Computed values

Q: What does r2SCAN on HSE06 geometries give for sodium replacing aluminum (Na_{Al}) in AlN (charge +2, spin 1, about C3v symmetry, nucleus: Al with 4 N at 1.89 Å, 6.08 Å from the atom with the most spin) (remark: the ground state is unsure; may be spin-contaminated; the isotropic part lacks core polarization)?
A: The ²⁷Al isotropic hyperfine coupling constant is -5.12 MHz and the ²⁷Al anisotropic hyperfine constant b (A∥ = a + 2b) is -0.13 MHz.